Simulation summary

1. CdHgSTe [Cm, #8], +3.6% shear strain between [010] and [001]: PET-OMAD-S (machine-learned potential) (remark: without LO-TO splitting) maximum zone-center phonon frequency (no LO-TO splitting) 273 cm^-1
2. ScWO4 [Cmmm]: RPA@r2SCAN (remark: doubtful: it includes the strain energy of another functional's geometry) formation energy per atom -2.77 eV per atom
3. half-Heusler TiPtGe [F-43m, #216], +2% uniaxial strain along [001]: SOGGA11 (remark: without LO-TO splitting) maximum zone-center phonon frequency (no LO-TO splitting) 248 cm^-1
4. ScCu2GaO4 [P-3m1], at 8 GPa: MS2 calculated band gap 1.24 eV
5. ZnHg4S4Te [I-4, #82]: MACE-MPA-0 (machine-learned potential) minimum optical phonon frequency ω_min at the Γ point (imaginary modes negative) 21.82 cm^-1
6. ZrSi2C3 [Imm2, #44]: HSE calculated direct band gap 1.087 eV
7. IO2F [Cc, #9], +3% biaxial strain in the (010) plane, other dimensions held: PBEsol+D3(BJ) (remark: doubtful: this method may have relaxed the cell to another structure than the given one; without LO-TO splitting) maximum zone-center phonon frequency (no LO-TO splitting) 779 cm^-1
8. Sr2HgO3 [R-3m, #166]: PET-OMat-S+D3(BJ) (machine-learned potential) elastic stiffness coefficient c11 80.20 GPa, elastic stiffness coefficient c12 56.51 GPa, elastic stiffness coefficient c13 51.35 GPa, elastic stiffness coefficient c33 180.6 GPa, elastic stiffness coefficient c44 -247.3 GPa
9. Mg2CdZnO4 [P-4m2], +1% biaxial strain in the (001) plane: rMS-RPBEl E_strain 0.692 meV/atom, ⟨σ_∥⟩ (tension positive) 0.814 GPa
10. Cs2O8IBr [I-4m2, #119], +1% biaxial strain in the (001) plane: r2SCAN+D3(BJ)-ATM (remark: without LO-TO splitting) maximum zone-center phonon frequency (no LO-TO splitting) 892 cm^-1
11. KLi2As [R3m, #160]: PET-OMat-S (machine-learned potential) formation energy per atom -0.58 eV per atom
12. Bi2AlGaO6 [Cm, #8]: r²SCAN orientationally averaged effective hole mass (harmonic average) 0.792 m₀, max. Γ phonon freq. (computed cell) 743.7 cm^-1
13. BC8 Si: r²SCAN bulk modulus B 93 GPa [measured: bulk modulus = 117 GPa (Si-III (bc8), pressure derivative fixed at 5, compression)]
14. Ba2In [I4/mcm, #140]: HSE average DOS within approximately ±0.2 eV of the Fermi level 0.760 states/eV per atom, arithmetic mean of the Voigt and Reuss shear moduli 8.67 GPa, Hill Young's modulus E_H 22.11 GPa, elastic stiffness coefficient c11 25.73 GPa, elastic stiffness coefficient c12 15.47 GPa, elastic stiffness coefficient c13 8.22 GPa
15. CaCo2O6 [P-31m, #162], +0.75% uniaxial strain along [11-20]: r²SCAN net spin moment 0.44 μ_B/atom
16. Ti4Ta4Se3S [I4mm, #107]: r2SCAN+D3(BJ) volume per atom 17.8 A^3/atom